Computed values

| Compound | Space group | Functional | Magnetic moment [Bohr magnetons per atom] |
|---|---|---|---|
| cesium lead iodide dibromide | No. 74 | HSE06+D3 | 0.00 |
| mercuric tungstate | No. 13 | r²SCAN+rVV10 | 0.00 |